HSE06-D3(BJ)//r²SCAN+rVV10 run on AlN(0001), with NH2 on three in four of the top Al atoms and NH3 on the rest, reaction N-H* + Mo(NMe2)4 → N-Mo(NMe2)3* + HNMe2 (Mo(NMe2)4 = tetrakis(dimethylamido)molybdenum), 1.00 nm² cell (remark: not checked against measurements; a structure isn't fully relaxed; its electronic state is in doubt; the polar slab has an unscreened field) finished: reaction energy with the products still adsorbed, referenced to the separated reactants = -0.60 eV, ΔE_des (gaseous product) = 0.37 eV